Simulation summary

According to derived from AMSET without the carriers' screening of phonons (r2SCAN's bands fitted to HSE06's, with spin-orbit coupling), and from the phonons' Boltzmann equation (r2SCAN+rVV10), AsS2 in P21 has a maximum p-type thermoelectric figure of merit at 600 K (κL scaled from 300 K) of 0.3.
At the derived from AMSET without the carriers' screening of phonons (r2SCAN's bands fitted to HSE06's, with spin-orbit coupling), and from the phonons' Boltzmann equation (r2SCAN+rVV10) level, LiCd2InTe4 in I-42m shows a maximum p-type thermoelectric figure of merit at 600 K (κL scaled from 300 K) of 0.344.
At the derived from AMSET without the carriers' screening of phonons (r2SCAN's bands fitted to HSE06's, with spin-orbit coupling), and from the phonons' Boltzmann equation (r2SCAN+rVV10) level, Bi2OSe2 in P4/nmm shows a maximum p-type thermoelectric figure of merit at 600 K (κL scaled from 300 K) of 0.73.
At the derived from AMSET without the carriers' screening of phonons (r2SCAN's bands fitted to HSE06's, with spin-orbit coupling), and from the phonons' Boltzmann equation (r2SCAN+rVV10) level, ordered CdSe0.2S0.8 in I-4 (temperature: 300) shows a maximum p-type thermoelectric figure of merit at 600 K (κL scaled from 300 K) of 0.185.
According to derived from AMSET without the carriers' screening of phonons (r2SCAN's bands fitted to HSE06's, with spin-orbit coupling), and from the phonons' Boltzmann equation (r2SCAN+rVV10), Ca3Ga2P4 in C2/c has a maximum p-type thermoelectric figure of merit at 600 K (κL scaled from 300 K) of 0.161.
At the derived from AMSET without the carriers' screening of phonons (r2SCAN's bands fitted to HSE06's, with spin-orbit coupling), and from the phonons' Boltzmann equation (r2SCAN) level, ordered Cd0.25Zn0.75S in Pmn21 shows a maximum p-type thermoelectric figure of merit at 600 K (κL scaled from 300 K) of 0.099.
At the derived from AMSET without the carriers' screening of phonons (r2SCAN's bands fitted to HSE06's, with spin-orbit coupling), and from the phonons' Boltzmann equation (r2SCAN+rVV10) level, LiInTeS in I212121 shows a maximum p-type thermoelectric figure of merit at 600 K (κL scaled from 300 K) of 0.213.
According to derived from AMSET without the carriers' screening of phonons (r2SCAN's bands fitted to HSE06's, with spin-orbit coupling), and from the phonons' Boltzmann equation (r2SCAN+rVV10), K3SbSe3 in P213 has a maximum p-type thermoelectric figure of merit at 600 K (κL scaled from 300 K) of 0.136.